corundum (alumina), iron interstitial, orientation-averaged, defect charge +1, spin moment 3 μB, concentration 1·10²⁰ cm⁻³, neglecting scattering by free electrons and holes by r2SCAN + T-matrix and Boltzmann transport (remark: this method missed its lab check on dopants that give free carriers; the defect's scattering is probably a little low; leaves out scattering by the defect's spin or reorientation) → lattice contribution to the thermal conductivity at 200 K 45.1 W m-1 K-1, lattice contribution to the thermal conductivity at 400 K 21.1 W m-1 K-1, lattice contribution to the thermal conductivity at 600 K 14.6 W m-1 K-1
4H-silicon carbide, titanium interstitial, 4H polytype, charge +2, 2 unpaired electrons, no free-carrier scattering, 1e20 defects/cm³, direction-averaged by PBEsol (partly with r2SCAN force constants) + T-matrix and Boltzmann transport (remark: the same calculation in r2SCAN missed its lab check on dopants that give free carriers; the defect's scattering is probably a little low; leaves out scattering by the defect's spin or reorientation; from a small supercell, whose images affect the defect strongly; the force constants are rough) → lattice contribution to the thermal conductivity at 200 K 350 W m-1 K-1, lattice contribution to the thermal conductivity at 400 K 147 W m-1 K-1, lattice contribution to the thermal conductivity at 600 K 99.3 W m-1 K-1